| Formula | System | Method | Remark | Isotropic ²⁵Mg hyperfine coupling a [MHz] | Axial ²⁵Mg hyperfine coupling b (A∥ = a + 2b) [MHz] |
|---|---|---|---|---|---|
| periclase (magnesium monoxide) | pair made of a Ti dopant on a Mg site and a F dopant on an O site (Ti_Mg–F_O), charge 0, spin 3/2, about Cs symmetry, nucleus: Mg with 5 O at 2.03 to 2.13 Å, 2.93 Å from the atom with the most spin, mean of 2 alike | DD-PBE0 on HSE06 geometries | the isotropic part lacks core polarization | -7.51 | -0.60 |